DFT results

[LAK on r²SCAN geometries] amorphous InGaZnO4 with a low mass density of 4.75 g cm⁻³, O atom (bonded to 2 In and 1 Ga at 1.86 to 2.21 Å), defect-free, quenched sample 8 (remark: such values missed their lab check; a learned potential made the glass): quadrupole coupling C_Q of ¹⁷O = 4.67 MHz